First-principles data

| compound | symmetry | functional | remark | energy of mixing from In4P2AsSb and Al4P2AsSb in the I-4 structure [meV/atom] |
|---|---|---|---|---|
| ordered Al0.75In0.25P0.5As0.25Sb0.25 | P1 | LAK | doubtful: it includes the strain energy of another functional's geometry | 7.325 |